Computed values

According to revPBE, the scandium niobium vanadium boride ScNb2VB4 [P1] (P1 order with 59% unlike pairs) (remark: doubtful: it includes the strain energy of another functional's geometry) has an E − E(Amm2 ordering) of -16.02 meV/atom.

At the PBEsol level, In2AlP2As [Imm2] (on the lattice of In2GaP2As) shows an orientationally averaged effective hole mass (harmonic average) of 0.171 m_e.

At the LDA level, MnNbS4 [Amm2] (+2.4% biaxial strain in the (100) plane) (remark: doubtful) shows an electronic density of states near the Fermi level (within about 0.4 eV) of 0.537 states/eV per atom.

According to PBEsol, a two-dimensional (2D) nanosheet of NbSSe (remark: doubtful) has an E_vac − EF of 5.85 eV.

According to PET-OMat-S (machine-learned potential), Al3BiAsSb [P3m1] has a lowest zone-centre optic mode frequency (negative when imaginary) of 38.73 1/cm.

According to HSE06@PBE, the indium gallium oxide InGaO3 [R3c] (+1.6% biaxial strain in the (11-20) plane, other dimensions held) has a computed energy gap of 3.03 eV. In the lab, unstrained InGaO3 (β-Ga2O3 type, C2/m) shows a band gap of 3.3 eV (approximate).

According to PBEsol, the cadmium indium tin antimonide CdIn2SnSb4 [Cm] (-0.75% biaxial strain in the (001) plane) has a longest Cd bond length in the first coordination shell of 2.841 Å and a lattice strain perpendicular to the (001) planes of 0.708 %.

According to HSE06, SnSiGe2 [P-4m2] (+1.2% uniaxial strain along [001]) has a computed minimum direct band gap of 0.439 eV.

According to PBEsol, the potassium sodium aluminum telluride KNaAl2Te4 [I422] has an E_form of -0.70 eV/atom.

At the r²SCAN level, a two-dimensional (2D) nanosheet of indium sulfide InS shows an electron affinity (EA) of 3.61 eV.

According to r²SCAN, Ta2CSi [Pmmn] (at 3 GPa) has a volume per atom of 13.8 A^3/atom.

At the PBE level, rutile HfO2 (+3.6% uniaxial strain along [100], other dimensions held) shows an energy difference ΔE with respect to the unstrained lattice of 12.81 meV/atom and an applied uniaxial stress (σ > 0 for tension) of 8.910 GPa.

According to PBE, the strontium barium zirconium oxide SrBaZr2O6 [P4/mmm] has a computed energy gap of 3.29 eV.

According to PBE, Cd3B2Pb3C2 [P-6m2] (at 8 GPa) has a unit-cell parameter a of 3.871 Å, a c lattice constant of 14.00 Å, a mass per unit volume of 9.180 g cm⁻³, a mean nearest-neighbour distance of 2.348 Å, a minimum first-shell coordination distance d_min of Pb of 2.235 Å and a longest Pb bond length in the first coordination shell of 2.510 Å.

According to PBE, intermetallic Pd5Mg3 [Pbam] has an electronic density of states near the Fermi level (within about 0.4 eV) of 0.330 states/eV per atom.

According to PBE, AsTe [Fm-3m] has an electronic density of states near the Fermi level (within about 0.2 eV) of 0.548 states/eV per atom and a Fermi velocity averaged over the Fermi surface of 14.68 10⁵ m/s.

At the r²SCAN level, B1 AgCl (-1.5% uniaxial strain along [001]) shows a static dielectric constant κ of 11.0. Experimentally, unstrained AgCl (Fm-3m) has a static permittivity of 10.9 (long-wave electrical value).

At the SevenNet-l3i5 (machine-learned potential) level, paraelectric LiTaO3 (-2.25% uniaxial strain along [1-100]) shows an energy difference ΔE with respect to the unstrained lattice of 3.814 meV/atom and an applied uniaxial stress (σ > 0 for tension) of -4.930 GPa.

According to r²SCAN, CuPt-ordered InGaAs2 [R3m] has a lowest zone-centre optic mode frequency (negative when imaginary) of 53.62 1/cm.

At the rev-vdW-DF2 level, 1T-PtTe2 (+3% uniaxial strain along [0001]) shows a lowest zone-centre optic mode frequency (negative when imaginary) of 103.0 1/cm.

At the r2SCAN+rVV10 level, the lithium zinc gallium antimonide Li2Zn2GaSb [Pm] (-2.4% biaxial strain in the (001) plane) shows a computed energy gap of 0.00 eV.

According to PET-MAD-S 1.6 (machine-learned potential), the titanium molybdenum aluminum carbide Ti3Mo3Al2C4 [P-3m1] has a volume per atom of 12.4 A^3/atom.

At the r²SCAN level, the sodium thallium oxide NaTlO [P63mc] (+1% biaxial strain in the (0001) plane) shows a CBM effective mass of 0.29 m_e.

At the r²SCAN level, Tl5VO5 [C2/m] shows a net magnetic moment μ of 0.00 μ_B/atom.

At the PBE level, the tantalum niobium nitride TaNb2N3 [Amm2] (+1% uniaxial strain along [100]) shows a longest N bond length in the first coordination shell of 2.232 Å and a mean transverse normal strain of -0.203 %.

At the PET-OMat-S (machine-learned potential) level, the titanium molybdenum nitride TiMoN2 [P-3m1] shows a bulk modulus B0 of 304 GPa.

At the MACE-MPA-0+D3(BJ) (machine-learned potential) level, zinc-blende AlP (-1.5% uniaxial strain along [001]) shows a volume per atom of 20.1 A^3/atom.

At the LAK level, Mg3Zn3S5Se [P3m1] (-2.25% uniaxial strain along [11-20], other dimensions held) shows a CBM effective mass of 0.26 m_e.

According to PBEsol, intermetallic Ta2WMo2 [Fmmm] has a unit-cell parameter a of 3.185 Å, a unit cell dimension b of 4.556 Å, a c lattice constant of 22.37 Å, a mass per unit volume of 15.10 g cm⁻³, a mean nearest-neighbour distance of 2.724 Å and a minimum first-shell coordination distance d_min of Mo of 2.667 Å.

At the GW (G0W0@PBE) level, KCaF3 fluoroperovskite [Pm-3m] shows a computed minimum direct band gap of 9.924 eV. In experiments on KCaF3 (Pnma), the band gap is 10.86 eV.

According to PBEsol, Li5TiNAs2 [P4/mmm] has a volume per atom of 13.4 A^3/atom.

At the r²SCAN level, Cu (+1.6% uniaxial strain along [110], other dimensions held) shows a computed energy gap of 0.00 eV. Experiment gives unstrained Cu (Fm-3m) a band gap of 0 eV (a metal, no gap).